DFT results

At the PBEsol+DMFT level, orthorhombic Cu4MnNiGe2S8 in Amm2, no. 38 shows a maximum PM-phase persistent d-shell moment of 4.341 μ_B and a maximum instantaneous local moment of a d shell of 4.401 μ_B.
According to DFT-PBEsol, tetragonal Fe2PtPdNi2 (1 1 0) in P4/mmm, no. 123 (thickness t = 5.6 Å) has a computed band gap E_g of 0.00 eV.
At the hybrid DFT (HSE06) level, the (11-20) surface of Sn4GeTe5 in R-3m (8.8 Å film) shows a CBM depth below vacuum of 3.85 eV.
At the hybrid DFT (HSE06) level, a neutral Sb-site vacancy (V_Sb) in cubic InNiSb in F-43m, no. 216 (24-atom host supercell, chemical potentials taken from the elemental phases) (remark: doubtful: it includes the strain energy of another functional's geometry) shows a formation energy of 1.58 eV.
According to DFT (r2SCAN), a neutral B vacancy in SrB2MnO6 in R-3 (40-atom cell) (remark: doubtful) has an avg. 1NN radial relaxation around the defect (+ outward, − inward) of 0.132 Å and a largest displacement magnitude among host-lattice atoms of 0.245 Å.
At the DFT (r2SCAN) level, S replacing N (S_N) (next to 4 Al, 1 Mo and 1 Zr) in tetragonal ZrAlMoN3 in I4mm, no. 107 (6.67% S-doped) shows a unit-cell parameter a of 3.092 Å, a unit-cell parameter c of 13.34 Å, an average distance from the impurity site to the 6 nearest atoms of 2.435 Å and a change in average atomic volume of 3.621 %.
According to PET-OMat-S (machine-learned potential), a neutral Hf-on-Al antisite in Hf3Rh2PdAl3 in P31m (27-atom cell, from the pure elements) has a formation energy of 1.33 eV.
According to rVV10, an isolated sheet of monoclinic Pd2GeO6 in C2/m, no. 12 (3-layer-thick film) has an effective mass of electrons of 1.02 m0.
At the DFT-PBEsol level, As replacing Ge (As_Ge) in hexagonal Ti2Co3Ge in P6_3/mmc, no. 194 (1/6 substitution) shows a substitution energy E_sub of -0.31 eV.
According to hybrid DFT (HSE06), LaPtNi2Pd2 in Cmmm has a cell volume per atom of 16.8 Å³ per atom.
According to BEEF-vdW, Zr substituting for V in VTe2 in P-3m1 (1 in 9) (remark: doubtful: it includes the strain energy of another functional's geometry) has a substitution energy E_sub of -1.58 eV.
According to r2SCAN+D3(BJ), tetragonal Ca3Mg4Sc in P4/mmm, no. 123 has a cell volume per atom of 28.4 Å³ per atom.
At the DFT-PBEsol level, BaGa in I4/mmm shows a density of states N(E) averaged over approximately E_F ± 0.4 eV of 0.713 states/eV per atom.
According to MACE-MPA-0 (machine-learned potential), Ru replacing Co (Ru_Co) (next to 8 Co and 4 Fe) in tetragonal FeCo2Ni2 in I4mm, no. 107 (1/18 substitution) has a substitution energy E_sub of 0.67 eV.
At the r2SCAN+D3(BJ) level, orthorhombic LaPdGe2 (0 0 1) in Cmcm, no. 63 (thickness t = 6.6 Å) shows a specific surface energy of 1.29 J/m².
At the DFT (r2SCAN) level, tetragonal GaAl2P2Sb (1 0 0) in I-4m2, no. 119 (thickness t = 6.0 Å) shows a specific surface energy of 0.83 J/m².